{"formula": "WVGeSi₃", "sg": "Cm, #8", "xc": "PET-MAD-S 1.6 (machine-learned potential)", "ΔE_f [eV atom⁻¹]": -0.2}
{"formula": "GaHfN₂F", "sg": "P-6m2, #187", "xc": "PET-MAD-S 1.6 (machine-learned potential)", "ΔE_f [eV atom⁻¹]": -1.4}
{"formula": "CdPbSi₂O₇", "sg": "C2, #5", "xc": "PBE+D3(BJ)", "ΔE_f [eV atom⁻¹]": -2.0}
{"formula": "Mg₂GeSe₆S", "case": "two-dimensional structure", "xc": "revPBE", "remark": "doubtful: it includes the strain energy of another functional's geometry", "ΔE_f [eV atom⁻¹]": -0.4}
{"formula": "MgSc₂C₂", "sg": "P-6m2, #187", "xc": "PBE", "ΔE_f [eV atom⁻¹]": 0.1}
{"formula": "TaTi₂Si₃C₆", "sg": "P3m1, #156", "xc": "PBE", "remark": "doubtful: it includes the strain energy of another functional's geometry", "ΔE_f [eV atom⁻¹]": -0.1}
{"formula": "C3Si7", "sg": "R3m", "xc": "r2SCAN", "ΔE_f [eV atom⁻¹]": 0.2}
{"formula": "PbGeO₄", "sg": "Cmmm, #65", "xc": "r2SCAN", "remark": "doubtful: it includes the strain energy of another functional's geometry", "ΔE_f [eV atom⁻¹]": -1.3}
{"formula": "SrAg2ZrSn2", "sg": "R3m", "xc": "AM05", "ΔE_f [eV atom⁻¹]": -0.3}
{"formula": "Ge₂CO₆", "sg": "C222, #21", "xc": "MACE-MPA-0 (machine-learned potential)", "ΔE_f [eV atom⁻¹]": -1.4}
{"formula": "rock-salt magnesium selenide", "xc": "rSCAN", "ΔE_f [eV atom⁻¹]": -1.5, "experimental value": "formation enthalpy -1.41 eV/atom (NaCl type (B1), 298 K)"}
{"formula": "GaAlO₃", "sg": "R32, #155", "xc": "PBE", "remark": "doubtful: it includes the strain energy of another functional's geometry", "ΔE_f [eV atom⁻¹]": -2.3}